DFT results

transition-state theory on ωB97M-V//r²SCAN+rVV10 predicts that HfCl4 adsorbed on a full inhibitor layer of trichloro(propyl)silane (bound by Si(nPr)Cl3 + H* → SiC3H7Cl2* + HCl; 2.5 per nm²), less one molecule per cell, on amorphous HfO2 with 6.7 OH per nm² (1.19 nm² cell, gas at 10 Pa) (remark: not checked against measurements; one patch of a glass that a learned potential made; with estimated vibrations) has a log10 of the equilibrium fractional coverage by the intact molecule at 250 °C, ignoring reactions of 0.0. transition-state theory on optB88-vdW//r²SCAN+rVV10 predicts that the reaction Mn(EtCp)2 → Mn(EtCp)* + EtCp* (Mn(EtCp)2 = bis(ethylcyclopentadienyl)manganese) on bare TiN(100) (1.16 nm² cell, gas at 10 Pa) (remark: r2SCAN+rVV10 missed its lab check on sticking probabilities; a higher saddle may lie on the way; a lower path may exist; a structure isn't fully relaxed; crowded by its periodic images; the adsorbed molecule has a nearly broken bond; the gas's spin state is unsure; the product can fall back, so it assumes a further step that takes 1 s) has a log10 of the net turnover frequency in s⁻¹ at 150 °C, neglecting competing reactions of 4.2, a log10 of the net turnover frequency in s⁻¹ at 250 °C, neglecting competing reactions of 4.2, a log10 of the net turnover frequency in s⁻¹ at 350 °C, neglecting competing reactions of 4.1 and a log10 of the net turnover frequency in s⁻¹ at 450 °C, neglecting competing reactions of 4.1. optB88-vdW//r²SCAN+rVV10 predicts that the reaction [C4H9S]* + Hf(NEtMe)4 → NEtMe* + [C4H9S]Hf(NEtMe)3 (Hf(NEtMe)4 = tetrakis(ethylmethylamido)hafnium) at a full inhibitor layer of butanethiol (bound by BuSH → C4H9S* + ½ H2; 6.1 per nm²) on clean W(110) (1.48 nm² supercell) (remark: not checked against measurements; an inhibitor lifts off the surface, over an unknown barrier; from a constrained structure, not a true saddle) has an apparent barrier (transition state vs. separated reactants) of 8.57 eV and an energy barrier with respect to the adsorbed state of 9.37 eV. r²SCAN+rVV10 predicts that bis(diethylamino)silane adsorbed on a full inhibitor layer of aniline (bound by aniline → C6H6N* + ½ H2; 5.4 per nm²), less one molecule per cell, on clean Cu(111) (1.48 nm² supercell) (remark: not checked against measurements) has an adsorption energy for molecular (undissociated) adsorption, negative if favorable of -0.58 eV. transition-state theory on rev-vdW-DF2//r²SCAN+rVV10 predicts that the reaction [C8H18O3P]* + Mo(CO)6 → [C8H18O3P]Mo(CO)5* + CO at a full inhibitor layer of octylphosphonic acid (bound by OctPO3H2 + OH* → PC8H18O3* + H2O; 4.1 per nm²) on amorphous SiO2 with 4.1 OH per nm² (1.45 nm² cell, gas at 10 Pa) (remark: not checked against measurements; a higher saddle may lie on the way; one patch of a glass that a learned potential made; the slab has a lower form; with estimated vibrations) has a log10 of the net turnover frequency in s⁻¹ at 150 °C, neglecting competing reactions of -36.6, a log10 of the net turnover frequency in s⁻¹ at 250 °C, neglecting competing reactions of -29.7 and a log10 of the net turnover frequency in s⁻¹ at 350 °C, neglecting competing reactions of -25.0. transition-state theory on rev-vdW-DF2//r²SCAN+rVV10 predicts that RuO4 adsorbed on a full inhibitor layer of 1-octanethiol (bound by OctSH → C8H17S* + ½ H2; 5.7 per nm²), less one molecule per cell, on bare Ru(0001) (1.57 nm² cell) (remark: not checked against measurements; its electronic state is in doubt; the reference layer relaxed to a lower form; with estimated vibrations) has a molecular desorption activation energy from the local Arrhenius slope at 250 °C of 3.69 eV, a log10(k_des/s⁻¹) for molecular desorption at 150 °C of -26.2, a log10(k_des/s⁻¹) for molecular desorption at 250 °C of -17.8 and a log10(k_des/s⁻¹) for molecular desorption at 350 °C of -12.1.